Calculated properties

When C at the Σ5 (310)[001] symmetric tilt grain boundary in bcc Mo (interstitial, 6.37 solute atoms per nm²) is calculated with r2SCAN meta-GGA (remark: the solute changed the boundary's structure), the minimum C-Mo internuclear distance is 2.23 angstrom, the Q_Bader of solute C is -1.49 e and the increase in normal expansion over the pure, solute-free grain boundary is 0.17 angstrom.